First-principles data

When a neutral P vacancy defect (VP) (site 2 of 2) in orthorhombic ordered AlP$_{0.75}$As$_{0.25}$ (Amm2) (32-atom simulation cell) is calculated with HSE06@PBE, the calculated maximum gap around the Fermi energy is 1.154 eV, the calculated HOMO-LUMO gap is 0.491 eV, the cell spin magnetic moment is 1 μB and the largest single-site spin moment (m$_{max}$) is 0.074 μB.
When monoclinic K$_{3}$GaP$_{2}$ (C2/c) is calculated with PBE, the unit-cell edge length a is 13.69 Å, the lattice constant b is 8.739 Å, the length of lattice vector c is 7.877 Å, the ρ$_{calc}$ is 1.824 g/cm3, the mean nearest-neighbour (NN) spacing is 2.745 Å and the angle between the a and c axes of the conventional cell is 105.8 deg.
When Co substituting for Pt in Ir7Pt (Cmmm) (1 in 4) is calculated with r2SCAN, the unit-cell edge length a is 5.449 Å, the lattice constant b is 7.708 Å, the length of lattice vector c is 5.449 Å, the mean dopant–neighbour distance over the 12 closest atoms is 2.693 Å and the ΔV/V (per-atom volumes) is -0.770 %.
When a sheet of SiSSe (P3m1) (1 layer) is calculated with r²SCAN+D3(BJ), the m$_{e}$* is 0.25 mₑ.